[HSE06] Sc2ZnAl3 [P63/mmc], (10-10) surface, 9.2 Å film: density of states N(E) averaged over approximately E_F ± 0.2 eV = 0.584 states/eV per atom
[HSE12] Zn6S5Se [C2], (100) surface, 17.2 Å film: electron affinity = 3.2 eV
[r²SCAN+rVV10+SOC] Zr2Sn3Se10 [C2/m]: m_e* = 0.73 mₑ
[PBEsol] monoclinic Y5ScSb6 [C2/m, #12]: density of states N(E) averaged over approximately E_F ± 0.4 eV = 0.168 states/eV per atom
[TASK] PbCd2STe2 [P3m1], (11-20) surface, 9.3 Å film: ionization potential = 5.2 eV
[MACE-MPA-0 (machine-learned potential)] tetragonal RuIrCu [P4/nmm, #129] (remark: without LO-TO splitting): highest optical phonon frequency at Γ = 212 cm-1
[PET-OMat-S (machine-learned potential)] monoclinic In6GaPAs6 [Cm, #8], S(As) (site 2 of 6), 1/18 substitution: substitutional energy = -0.5 eV
[PBEsol] orthorhombic La3Cu [Pnma, #62], Lu(La) (15-fold site), 1/24 substitution: density of states N(E) averaged over approximately E_F ± 0.4 eV = 1.296 states/eV per atom
[PBEsol] triclinic Zn4SnGeSi2As8 [P1, #1]: volume per atom = 23 Å³/atom
[PBEsol] Au2Cu2SnBi [I4mm], Zn substituting for Au (next to 1 Au, 4 Bi, 4 Cu and 1 Sn), 1 in 10: density of states N(E) averaged over approximately E_F ± 0.4 eV = 0.346 states/eV per atom
[r²SCAN+D3(BJ)] hexagonal SrIrZn2(10-10) surface [P6_3/mmc, #194], slab thickness = 11.2 Å: density of states N(E) averaged over approximately E_F ± 0.2 eV = 0.387 states/eV per atom
[PBEsol] orthorhombic V3W3Mo2 [Immm, #71]: θ_D from the mean sound velocity = 391.1 K
[EAM (force field)] tetragonal Zr3Al2 [P4_2/mnm, #136]: volume per atom = 21 Å³/atom
[r²SCAN] cubic PuAl3 [Pm-3m, #221], V(Pu) (q = 0), simulation box of 32 atoms: density of states N(E) averaged over approximately E_F ± 0.4 eV = 0.791 states/eV per atom, degree of spin polarisation around E_F = -5.39 %, net magnetic moment of the simulation cell (spin only) = 2.77 Bohr magnetons, maximum local spin moment = 5.382 Bohr magnetons
[r²SCAN] tetragonal BeCdSnPbAs4 [I-4, #82]: volumetric mass density = 6.020 g/cm3, ⟨d_NN⟩ = 2.421 Å, lattice parameter a = 5.977 Å, c = 11.54 Å, mean bond length at the Sn site for 4-fold coordination = 2.632 Å, mean bond length at the Pb site for 4-fold coordination = 2.726 Å
[HSE06] trigonal RbScS2O8 [P-3, #147], V(O) (q = 0) (4-fold site), 36-atom cell, chemical potentials of the pure elements (remark: doubtful: the cells may differ in a second way, such as a distortion that only some of them made, so their differences needn't come from the stated change): ΔE_f = 2.6 eV